* ZrO₂ in the polar orthorhombic Pca2_1 structure with Gd replacing 6.25% and Si replacing 3.12% of the cations, charge-balanced by vacancies on 1.56% of the O sites, stress-free, one Zr₂₉Gd₂SiO₆₃ SQS, homogeneous ferroelectric reversal along the tetragonal-mediated path: r2SCAN+rVV10 (remark: not checked against measurements) switching barrier 37.2 meV per formula unit, energy of the reversed state relative to the start, with the dopants left in place 35.6 meV per formula unit, spontaneous polarization (half the charge switched along c) 41.3 μC/cm²
* ZrO₂ in the polar orthorhombic Pca2_1 structure with Gd replacing 12.5% and Si replacing 6.25% of the cations, charge-balanced by vacancies on 3.12% of the O sites, zero stress, single Zr₂₆Gd₄Si₂O₆₂ SQS, homogeneous polarization switching via Pbcm, O ions crossing the cation planes: LDA (remark: not checked against measurements; the polar phase is strongly distorted) switching barrier 169.9 meV per formula unit, energy of the reversed state relative to the start, with the dopants left in place 22.3 meV per formula unit, spontaneous polarization (half the charge switched along c) 77.6 μC/cm²
* Ga-doped wurtzite Al₀.₇₅Sc₀.₂₅N with Ga on 33.3% of cation sites, no applied stress, one quasirandom Al₂₀Ga₁₆Sc₁₂N₄₈ supercell, single-domain homogeneous reversal by way of the h-BN-type structure: LDA (remark: not checked against measurements) switching barrier 169.0 meV per formula unit, energy of the reversed state relative to the start, with the dopants left in place 3.2 meV per formula unit
* Pca2₁ HfO₂ with an uncompensated oxygen-vacancy concentration of 1.56% of the O sublattice, (111) film at +2% biaxial strain, Hf32O63 cell, uniform polarization reversal with oxygen crossing the cation planes, through Pbcm: LDA (remark: not checked against measurements) switching barrier 176.7 meV per formula unit, energy of the reversed state relative to the start, with the dopants left in place 0.2 meV per formula unit, spontaneous polarization (half the charge switched along c) 69.5 μC/cm²
* polar orthorhombic (Pca21) Hf₀.₅Zr₀.₅O₂ with In on 12.5% of the cation sites and compensating vacancies on 3.12% of the O sites, zero stress, one Hf₁₄Zr₁₄In₄O₆₂ SQS supercell, best unconstrained minimum-energy path found for switching 32 f.u.: r2SCAN+rVV10 (remark: not checked against measurements) switching barrier 24.9 meV per formula unit
* polar orthorhombic (Pca21) HfO₂ with Ca on 3.12% of the cation sites and compensating vacancies on 1.56% of the O sites, (001) thin film, +2% epitaxial strain, one Hf₃₁CaO₆₃ SQS supercell, lowest unconstrained path found for ferroelectric switching of 32 f.u.: HSE06 on r2SCAN+rVV10 geometries (remark: not checked against measurements; the path passes a structure below both polar states; its saddle is one of uniform reversal) switching barrier 11.4 meV per formula unit
* wurtzite AlN with B on 8.33% of the cation sites, (0001) film at -3% biaxial strain, one quasi-random Al44B4N48 cell, lowest unconstrained path found for polarization reversal in 48 formula units: HSE06 on r2SCAN+rVV10 geometries (remark: not checked against measurements) switching barrier 91.2 meV per formula unit
* polar Pca2₁ phase of HfO₂ with 6.25 cat.% La and 3.12 cat.% Mo, at zero stress, one Hf₂₉La₂MoO₆₄ SQS realization, spatially uniform switching, roles of polar and spacer layers exchanged: r2SCAN (remark: not checked against measurements; another path to the same state is lower) switching barrier 50.0 meV per formula unit
* Dy-doped wurtzite AlN with Dy on 8.33% of cation sites, zero stress, one Al₄₄Dy₄N₄₈ SQS supercell, best unconstrained minimum-energy path found for switching 48 f.u.: r2SCAN+rVV10 (remark: not checked against measurements) switching barrier 73.4 meV per formula unit
* polar orthorhombic (Pca21) ZrO₂ with Mg on 3.12% of the cation sites and compensating vacancies on 1.56% of the O sites, (001) thin film, +2% epitaxial strain, one Zr₃₁MgO₆₃ SQS supercell, lowest unconstrained path found for ferroelectric switching of 32 f.u.: LDA (remark: not checked against measurements; the path passes a structure below both polar states; its saddle is one of uniform reversal) switching barrier 23.5 meV per formula unit
* HfO₂ in the polar orthorhombic Pca2_1 structure with Al replacing 6.25% and Sc replacing 6.25% of the cations, charge-balanced by vacancies on 3.12% of the O sites, zero stress, single Hf₂₈Al₂Sc₂O₆₂ SQS, homogeneous polarization switching via Pbcm, O ions crossing the cation planes: r2SCAN+rVV10 (remark: not checked against measurements) switching barrier 178.9 meV per formula unit, energy of the reversed state relative to the start, with the dopants left in place 31.8 meV per formula unit, spontaneous polarization (half the charge switched along c) 77.3 μC/cm²
* polar orthorhombic (Pca21) ZrO2 with N on 3.12% of the anion sites and compensating vacancies on 1.56% of the O sites, stress-free, Zr32O61N2 cell, lowest unconstrained path found for polarization reversal in 32 formula units: LDA (remark: not checked against measurements; its saddle is one of uniform reversal) switching barrier 23.7 meV per formula unit
* wurtzite AlN with Sc on 25% of the cation sites, (0001) film at +3% biaxial strain, one quasi-random Al36Sc12N48 cell, uniform polarization reversal through the layered hexagonal structure: LDA (remark: not checked against measurements) switching barrier 60.3 meV per formula unit, energy of the reversed state relative to the start, with the dopants left in place 2.9 meV per formula unit
* polar o-phase of HfO₂ (Pca2₁), (101) film, biaxial strain ε = +2%, uniform switching, oxygen passing through the cation planes via the Pbcm structure: PBEsol (remark: not checked against measurements) switching barrier 199.2 meV per formula unit, spontaneous polarization (half the charge switched along c) 70.4 μC/cm²
* polar orthorhombic (Pca21) Hf₀.₅Zr₀.₅O₂ with Y on 6.25% of the cation sites and compensating vacancies on 1.56% of the O sites, (001) thin film, +3% epitaxial strain, one Hf₁₅Zr₁₅Y₂O₆₃ SQS supercell, lowest unconstrained path found for ferroelectric switching of 32 f.u.: PBEsol (remark: not checked against measurements; the path passes a structure below both polar states; its saddle is one of uniform reversal) switching barrier 14.6 meV per formula unit
* La-doped wurtzite GaN with La on 8.33% of cation sites, zero stress, one Ga₄₄La₄N₄₈ SQS supercell, best unconstrained minimum-energy path found for switching 48 f.u.: LDA (remark: not checked against measurements) switching barrier 89.0 meV per formula unit
* polar orthorhombic (Pca21) Hf0.5Zr0.5O2 with Sn on 6.25% of the cation sites and uncompensated vacancies on 1.56% of the O sites, stress-free, one quasi-random Hf15Zr15Sn2O63 cell, uniform polarization reversal through the tetragonal structure: HSE06 on r2SCAN+rVV10 geometries (remark: not checked against measurements) switching barrier 50.9 meV per formula unit
* Lu-doped wurtzite Al₀.₈₃Sc₀.₁₇N with Lu on 2.08% of cation sites, zero stress, one Al₃₉Sc₈LuN₄₈ SQS supercell, best unconstrained minimum-energy path found for switching 48 f.u.: PBEsol (remark: not checked against measurements) switching barrier 75.0 meV per formula unit
* polar Pca2₁ phase of ZrO₂ with 12.5 cat.% Lu and 12.5 cat.% Nb, stress-free, one Zr₂₄Lu₄Nb₄O₆₄ SQS, homogeneous ferroelectric reversal along the tetragonal-mediated path: PBEsol (remark: not checked against measurements) switching barrier 33.8 meV per formula unit, energy of the reversed state relative to the start, with the dopants left in place -1.2 meV per formula unit, spontaneous polarization (half the charge switched along c) 54.4 μC/cm²
* polar orthorhombic (Pca21) Hf₀.₅Zr₀.₅O₂ with Sc on 6.25% of the cation sites and compensating vacancies on 1.56% of the O sites, (001) film, 0% biaxial strain, Hf₁₅Zr₁₅Sc₂O₆₃ SQS cell, homogeneous polarization switching via the tetragonal phase: r2SCAN+rVV10 (remark: not checked against measurements) switching barrier 48.9 meV per formula unit, energy of the reversed state relative to the start, with the dopants left in place 6.3 meV per formula unit, spontaneous polarization (half the charge switched along c) 50.1 μC/cm²
* polar orthorhombic (Pca21) ZrO₂ with Sc on 6.25% of the cation sites and compensating vacancies on 1.56% of the O sites, (111) thin film, +1% epitaxial strain, one Zr₃₀Sc₂O₆₃ SQS supercell, lowest unconstrained path found for ferroelectric switching of 32 f.u.: r2SCAN (remark: not checked against measurements) switching barrier 26.6 meV per formula unit
* polar o-HfO₂ (Pca2_1) with a cation sublattice that is 6.25% W and 3.12% vacant, the vacancies compensating the W, zero stress, single Hf₂₉W₂O₆₄ SQS, homogeneous polarization switching via Pbcm, O ions crossing the cation planes: HSE06 on r2SCAN+rVV10 geometries (remark: not checked against measurements) switching barrier 180.6 meV per formula unit
* polar orthorhombic (Pca21) ZrO2 with Ba on 3.12% of the cation sites and compensating vacancies on 1.56% of the O sites, (001) film at -3% biaxial strain, one quasi-random Zr31BaO63 cell, uniform polarization reversal with the polar and spacer layers swapping roles: HSE06 on r2SCAN+rVV10 geometries (remark: not checked against measurements) switching barrier 63.8 meV per formula unit
* polar orthorhombic (Pca21) Hf0.5Zr0.5O2 with Ga on 6.25% of the cation sites and F on 3.12% of the anion sites, stress-free, one quasi-random Hf15Zr15Ga2O62F2 cell, uniform polarization reversal with oxygen crossing the cation planes, through Pbcm: r2SCAN (remark: not checked against measurements) switching barrier 147.7 meV per formula unit, energy of the reversed state relative to the start, with the dopants left in place -0.6 meV per formula unit, spontaneous polarization (half the charge switched along c) 72.3 μC/cm²